{"compound": "ordered PdIn0.5Al0.5", "system": "film with its surfaces parallel to the (110) planes, thickness ~9 Å, Ga replacing the outermost Al atoms", "method": "hybrid DFT (HSE06)", "remark": "doubtful", "electronic density of states near the Fermi level (within about 0.2 eV) [states/eV per atom]": 0.281}
{"compound": "(100) YSc4N5 surface", "space_group": "C2/m, monoclinic", "system": "13.9 Å thin film", "method": "DFT (r2SCAN)", "CBM depth below vacuum [eV]": 3.32}
{"compound": "IrAl3", "space_group": "P63/mmc", "system": "Ga substituting for Ir, 25% Ga", "method": "hybrid DFT (HSE06)", "electronic density of states near the Fermi level (within about 0.4 eV) [states/eV per atom]": 0.294}
{"compound": "Ga3Al3PAs5", "space_group": "P1", "system": "neutral P-on-Al antisite (site 2 of 3), 24-atom cell, from the pure elements", "method": "DFT (LDA)", "remark": "doubtful: it includes the strain energy of another functional's geometry", "E_f [eV]": 2.50}
{"compound": "ZnSbI", "space_group": "Cmcm", "system": "neutral Zn interstitial, 30-atom cell, from the pure elements", "method": "r²SCAN+D3(BJ)", "E_f [eV]": 1.60}
{"compound": "ilmenite ZnSnO3", "system": "carbon dopant on a zinc site (C(Zn)), 1 of 8 replaced", "method": "DFT (r2SCAN)", "lattice parameter a [angstrom]": 5.341, "c-axis lattice parameter [angstrom]": 14.31, "average distance from the impurity site to the 6 nearest atoms [angstrom]": 2.124, "atomic volume change ΔΩ/Ω0 [%]": 3.418}
{"compound": "BiTeO4", "space_group": "P1", "system": "Sb substituting for Bi (site 3 of 3), 1 in 8", "method": "SG4", "remark": "doubtful: the cell isn't fully relaxed", "calculated largest spacing between adjacent energy levels near the Fermi level [eV]": 1.975, "calculated E_LUMO − E_HOMO [eV]": 1.975}
{"compound": "(11-20) CrRu3 surface", "space_group": "P-6m2, hexagonal", "system": "5.3 Å thin film", "method": "hybrid DFT (HSE06)", "remark": "doubtful: it includes the strain energy of another functional's geometry", "specific surface energy [J/m^2]": 3.12}
{"compound": "Zr4Co7Ge6", "space_group": "Im-3m, cubic", "system": "neutral cobalt vacancy (V(Co)) (4-fold site), supercell size: 34 atoms", "method": "DFT (r2SCAN)", "electronic density of states near the Fermi level (within about 0.4 eV) [states/eV per atom]": 0.530}
{"compound": "Rb3LuF6", "space_group": "C2/m", "system": "Br substituting for F (3-fold site), 1 in 18", "method": "HISS", "calculated largest spacing between adjacent energy levels near the Fermi level [eV]": 7.115, "calculated E_LUMO − E_HOMO [eV]": 7.115}
{"compound": "Bi2Sb2STe5", "space_group": "P2/m, monoclinic", "system": "isolated sheet, thickness of 2 layers", "method": "r²SCAN+D3(BJ)", "calculated electronic band gap [eV]": 0.69}
{"compound": "(110) TaRh2Ga surface", "space_group": "P4/mmm, tetragonal", "system": "6.1 Å thin film", "method": "HSE03+SOC", "work function [eV]": 4.50}